Crystal & Space group & Case & Method & Remark & Result \\
\hline
NiSi & Pnma & As-N pair (As on Si's site and N off-centre on a vacant Ni site), MnP type structure, 96-site supercell & RPBE on rescaled r2SCAN geometries & not checked against measurements; may include binding to the vacancy beside N; the interaction reaches far, so further shells and periodic images may matter; only an order of magnitude, with no vibrational entropy & equilibrium log₁₀[c_pair/(c1 c2)] in dilute solution at 100 °C (c1 and c2 for unpaired atoms, all concentrations per host atom) 4.0; equilibrium log₁₀[c_pair/(c1 c2)] in dilute solution at 400 °C (c1 and c2 for unpaired atoms, all concentrations per host atom) 2.6 \\
InGaZnO4 (R3m) with Se on 11.1% of the Ga sites (1.4×10²¹ cm⁻³) & - & crystal with Ga and Zn in separate layers, periodic array of neutral dopants, at the undoped r2SCAN lattice, site symmetry m, no spin-orbit coupling & r²SCAN & not checked against measurements; another form is close in energy, and other methods may prefer it & doped-to-undoped conduction band velocity ratio at the filling level for one electron per dopant, corrected for supercell band folding 0.95; spectral weight of the unfolded conduction band at the hypothetical EF for n = N_dopant 85 %; Se character of the conduction band at the Fermi level corresponding to one electron per dopant 2.3 %; fraction of the conduction band on the replaced host atom prior to doping, at the filling level for one electron per dopant 1.8 % \\
gas-phase formation of WO(NH2)4 and HF from WO(NH2)3F and NH3 by protonolysis & - & - & transition-state theory with Eckart tunneling on r2SCAN-D4//ωB97X-D3(BJ) & the same calculation in ωB97M-V missed its lab check on rates & log10 of the bimolecular rate constant in cm³/(molecule·s) at 100 °C (high-pressure limit) -26.1; log10 of the bimolecular rate constant in cm³/(molecule·s) at 200 °C (high-pressure limit) -22.5; log10 of the bimolecular rate constant in cm³/(molecule·s) at 300 °C (high-pressure limit) -20.3; log10 of the bimolecular rate constant in cm³/(molecule·s) at 400 °C (high-pressure limit) -19.0 \\
α-cristobalite SiO2(101) with 4.9 single silanols per nm² & - & etch step (*CH2)SiF3 + HF(g) → *CH3 + SiF4(g) (HF breaking the last Si-C back bond), 1.63 nm² cell & HSE06-D3(BJ)//r2SCAN+rVV10 & r2SCAN+rVV10 missed its lab check on barriers & activation energy from the adsorbed state 2.00 eV; ΔE‡ measured from the separated reactants 1.42 eV; reverse barrier from the adsorbed products 2.56 eV \\